Simulation summary

Calculations on Ni4Te3SO4 (space group I4mm) (spins ferromagnetic) with r2SCAN yield a net spin moment of 0.33 Bohr magnetons per atom.